{"compound": "trigonal W2SSe2Te", "space_group": "P3m1", "system": "point defect V_Se[0] (site 1 of 2), 24-atom cell", "method": "LDA", "calculated widest gap near the Fermi level [eV]": 0.497, "calculated gap between filled and empty levels [eV]": 0.497}